Simulation summary

- ZrPdAs₂ in P4/nmm, (100)-oriented surface, d_slab = 3.9 Å: PBEsol surface energy per unit area 1.24 J/m^2
- NbTa₂O₆ in P4₂/mnm, (100)-oriented surface, d_slab = 9.9 Å: r²SCAN+D3(BJ) surface energy per unit area 1.59 J/m^2
- La₅CS₄ in I4/m, (110)-oriented surface, d_slab = 19.3 Å: r²SCAN+SOC (remark: doubtful: it includes the strain energy of another functional's geometry) surface energy per unit area 0.84 J/m^2
- Bi₃SbS₆ in Cmc2₁, (110)-oriented surface, d_slab = 8.5 Å: HSE06 surface energy per unit area 0.12 J/m^2